- Ga<sub>3</sub>AsPSb (P1): PBEsol+D3 excess enthalpy over a mechanical mixture of Imm2 Ga<sub>3</sub>As<sub>2</sub>Sb and Imm2 Ga<sub>3</sub>P<sub>2</sub>Sb 1.605 meV per atom